Crystal; Symmetry; Case; Theory; Remark; Result
W3MoS3Se5; P3m1, no. 156; biaxial ε∥ = -3.6%, (0001) plane; GFN1-xTB (tight binding); -; calculated Eg^dir 0.893 eV
manganese diboride; P6/mmm, no. 191; -; BLYP; "not the ground state; without LO-TO splitting"; top zone-centre optical mode 781 1/cm
WCr3O8; Cmmm; -; DFT-PBEsol; -; volume per atom 10.0 Å³ per atom
ZrSiC2; P6_3mc, no. 186; -; SevenNet-0 (machine-learned potential); -; minimum optical phonon frequency ω_min at the Γ point (imaginary modes negative) 82.24 1/cm